HSE06+SOC gives hole carriers in titanium trisulphide (TiS$_3$) (space group #63) a highest power factor normalised by the relaxation time at 300 K of 8.4 ×10¹⁰ W/(m K² s), a highest power factor normalised by the relaxation time at 600 K of 22 ×10¹⁰ W/(m K² s) and a highest power factor normalised by the relaxation time at 900 K of 37 ×10¹⁰ W/(m K² s).